Simulation summary

crystal & space group & method & remark & formation energy from the elements [eV/atom] \\
\hline
Sc4Al3N7 & R3m & DFT (LDA) & doubtful: it includes the strain energy of another functional's geometry & -1.9 \\
Ag3ScAl2O6 & C2/m & DFT-PBEsol & - & -2.1 \\